First-principles data

crystal, space group, functional, heat of formation [eV per atom]
Hf2AgSb3, P-4m2, PBE, -0.33